Simulation summary

Within r2SCAN, La2IrSi2 (C2/m) is found to have a resistivity times mean free path along worst axis of 32.4 ×10⁻¹⁶ Ω m².
Ag8Zn4In (C2/m, No. 12) was studied in r2SCAN, where its resistivity times mean free path along worst axis equals 12.1 ×10⁻¹⁶ Ω m².
Ti2Ni2Cu3 (C2/m, No. 12) was studied in r2SCAN, where its resistivity times mean free path along worst axis equals 41.1 ×10⁻¹⁶ Ω m².
La3Pd5 (Cmcm, No. 63) was studied in r2SCAN, where its resistivity times mean free path along worst axis equals 26.1 ×10⁻¹⁶ Ω m².